Computed values

With r²SCAN+rVV10 on rescaled r²SCAN geometries, we obtain for B trapped at a vacancy of Rh in RhAl in Pm-3m (remark: not checked against measurements) a log₁₀ c_v for 50% B trapping at 100 °C (c_v in vacancies per host atom) of -22.6, a log₁₀ c_v for 50% B trapping at 400 °C (c_v in vacancies per host atom) of -13.0 and a log₁₀ c_v for 50% B trapping at 800 °C (c_v in vacancies per host atom) of -8.6.